| formula | space group | functional | volume [Å^3/atom] |
|---|---|---|---|
| RbSbO₃ | R3̄, #148 | r2SCAN+rVV10 | 16 |
| chalcopyrite CdSiAs₂ | - | r2SCAN+rVV10 | 24 |
| ordered Mg₀.₅Zn₀.₅S | I4̄2d, #122 | r2SCANh | 21 |
| Hg4AsCl4 | C2/m | r2SCAN+rVV10 | 27 |